First-principles data

crystal	space group	system	functional	remark	result
alpha-quartz SiO2	P3221	Al on Si's site next to N on O's site, charge +1, spin 1/2, about C1 symmetry, nucleus: O with 1 Si at 1.59 Å and 1 Al at 1.69 Å, 2.61 Å from the atom with the most spin	HSE06	-	¹⁷O A$_{iso}$ -10.1 MHz; ¹⁷O dipolar hyperfine coupling T (A∥ = a$_{iso}$ + 2T) -2.13 MHz; ¹⁷O nuclear quadrupole coupling e²Qq/h -3.06 MHz; η 0.61; Voronoi atomic spin population ρ 0.012 electrons; PAW-sphere s spin population of the atom 0.001 electrons
baddeleyite-type hafnium(IV) oxide	-	iron-on-hafnium substitution, charge 0, spin 2, about C1 symmetry, nucleus: O with 1 Fe at 2.03 Å and 3 Hf at 2.18 to 2.30 Å, 2.03 Å from the atom with the most spin	r2SCAN on HSE06 geometries	the ground state is unsure; in a test radical the isotropic part was over 25% off the all-electron value	¹⁷O A$_{iso}$ -4.03 MHz; ¹⁷O dipolar hyperfine coupling T (A∥ = a$_{iso}$ + 2T) 1.35 MHz
α-Al2O3	R-3c	vacancy of Al, charge 0, spin 3/2, about C3 symmetry, nucleus: O with 4 Al at 1.86 to 2.08 Å, 2.29 Å from the atom with the most spin, mean of 3 alike	HSE06	the ground state is unsure	¹⁷O A$_{iso}$ -11.3 MHz; ¹⁷O dipolar hyperfine coupling T (A∥ = a$_{iso}$ + 2T) -8.25 MHz; ¹⁷O nuclear quadrupole coupling e²Qq/h 3.44 MHz; η 0.72; Voronoi atomic spin population ρ 0.141 electrons; PAW-sphere s spin population of the atom 0.005 electrons
B4 zinc monoxide	-	ruthenium-on-zinc substitution, charge +1, spin 5/2, about C3v symmetry, nucleus: O with 4 Zn at 1.95 to 1.97 Å, 4.98 Å from the atom with the most spin, mean of 9 alike	PBEsol on HSE06 geometries	-	¹⁷O A$_{iso}$ -0.94 MHz; ¹⁷O dipolar hyperfine coupling T (A∥ = a$_{iso}$ + 2T) -0.29 MHz; ¹⁷O nuclear quadrupole coupling e²Qq/h -0.22 MHz; Voronoi atomic spin population ρ 0.007 electrons